Computed values

crystal, space group, method, volume per atom [Å³/atom]
trigonal S3 Se1 Sn1 Zr1, P3m1, r²SCAN+rVV10, 24
hexagonal Cs1 Rb1 S4 Sc2, P-6m2, DFT-PBEsol, 24